compound; space group; method; remark; mixing enthalpy with respect to Fd-3m NbCo2 and Fd-3m NbIr2 [meV per atom]
Nb4Co3Ir5; P2/m, no. 10; HSE12s; doubtful: the cell and its end members may not have kept one structure; -585.4